Formula & Symmetry & Case & Functional & Remark & Calculated band gap [eV] & measured \\
\hline
cubic HfRuAl₂ & F4̄3m, no. 216 & on the lattice of TiRuAl2 & HSEsol & - & 0.66 & - \\
tetragonal ScBiS & P4/nmm, no. 129 & - & HSE & - & 0.00 & - \\
Co2TaSi2 & I4/mmm & - & HSE & - & 0.00 & - \\
rhombohedral SrAl₂HfO₆ & R3, no. 146 & - & GGA-PBEsol & - & 4.71 & - \\
rhombohedral Sc₂InTe & R3m, no. 160 & on the lattice of Sc2InSe & GGA-PBEsol & - & 0.00 & - \\
AlB3P4 & Cm & +0.8% biaxial strain in the (010) plane & M06-SX & - & 1.09 & - \\
wurtzite SiC & - & +1.2% shear strain between [11-20] and [1-100] & GGA-PBEsol & - & 2.07 & unstrained SiC (2H, P63mc): band gap 3.2 eV \\
tetragonal ZrWCoSi₂ & I4̄m2, no. 119 & +3% biaxial strain in the (110) plane & HSE & - & 0.00 & - \\
Hf2PdTe3Se3 & R3 & - & r2SCAN+rVV10 & - & 0.26 & - \\
rhombohedral SrCa₃Rh₆Mg₂ & R3m, no. 160 & - & r²SCAN & - & 0.00 & - \\
monoclinic BaSrTiSe₄ & P2₁/m, no. 11 & - & DD-RSH-CAM & - & 3.24 & - \\
orthorhombic As₂Se₅ & Fdd2, no. 43 & - & r2SCAN50 & - & 5.13 & - \\
trigonal TaTi₃Sb₂P₂ & P3m1, no. 156 & on the lattice of ZrTi3Sb2P2 & HSE & - & 0.00 & - \\
monoclinic In₃AlS₆ & Cm, no. 8 & at 4 GPa & rVV10 & - & 0.49 & - \\
trigonal Pb₂SiGe₃ & P3m1, no. 156 & - & optB88-vdW & - & 0.00 & - \\
orthorhombic TiNbCu₃Al & Amm2, no. 38 & on the lattice of TiNbRu3Al & LDA & - & 0.00 & - \\
tetragonal Cs₂TaOCl₅ & I4mm, no. 107 & - & RS-DDH & - & 5.74 & - \\
trigonal Ti₃ZrC₂As₂ & P3m1, no. 156 & on the lattice of Ti3TaC2As2 & HSEsol+SOC & - & 0.00 & - \\
monoclinic Tl₂SnPbTe₃ & Cm, no. 8 & - & LC-ωPBE+SOC & doubtful: it relaxed to a cell whose proportions differ from the given one's by over 8% & 3.87 & - \\
MoSi2C3 & P3m1 & - & HSEsol & - & 0.00 & - \\
orthorhombic N₃Cl & Cmc2₁, no. 36 & at 8 GPa & QSGW & - & 5.55 & - \\
CuAu-ordered AgInSe₂ & - & - & r2SCAN+D3(BJ)-ATM & - & 0.20 & AgInSe2 (I-42d): band gap 1.18 eV \\
CsAuS & Cmcm & - & DD-RSH-CAM & - & 3.68 & - \\
monoclinic Bi₂InSbSe₆ & Pm, no. 6 & - & r²SCAN & - & 0.60 & - \\
monoclinic BiInSb₂S₆ & Cm, no. 8 & at 8 GPa & HSE06+D3(BJ) & - & 0.93 & - \\
Ge2N2O & Cmc21 & - & HSE & - & 4.43 & - \\
Pb5SnS5Se & P3m1 & +2.4% biaxial strain in the (0001) plane & HSE & - & 0.46 & - \\
rhombohedral AlBP₂ & R3m, no. 160 & - & r²SCAN & - & 0.86 & - \\
monoclinic MgCdHgZnTe₄ & Pm, no. 6 & - & evGW@r2SCAN & - & 1.76 & - \\
orthorhombic Sc₂Co₂MnRuGe₄ & C222, no. 21 & - & r²SCAN & not the ground state & 0.00 & - \\
tetragonal HfTiSn₄ & I422, no. 97 & - & HSE & - & 0.00 & - \\
orthorhombic MgSnPBi & I2₁2₁2₁, no. 24 & - & M06-HF & - & 4.24 & - \\